r2SCAN ΔSCF on HSE06 geometries run on non-crystalline Al₂O₃ layer over a non-crystalline InGaZnO₄ underlayer, added S atom (bonded to 1 O at 1.67 Å, 1 Ga at 2.28 Å and 1 In at 2.57 Å; 1.6 Å into the amorphous InGaZnO4 from the interface) at an O vacancy with added S (charge +2; 1.6 Å into the amorphous InGaZnO4 from the interface) in a stack (remark: atoms' shifts narrowly missed their lab check; one small model of the interface) finished: S 2p3/2 BE vs. amorphous InGaZnO₄ VBM (calibrated to one measured line) = 162.26 eV
PBEsol ΔSCF on r2SCAN+rVV10 geometries run on amorphous HfO2 with 6.7 OH per nm², S atom (bonded to O and 2 Cl) of intact adsorbed SOCl2, coverage 0.84 per nm² (remark: its lab check passed, but had no case like this; one small patch, and a learned potential made the glass; at best metastable, as a reacted form is lower; less sure, as electrons probably drifted into a level that the hole pulls down) finished: S 2p3/2 core-level binding energy (CLBE, from the surface's pre-adsorption vacuum level, aligned to one measured peak) = 172.00 eV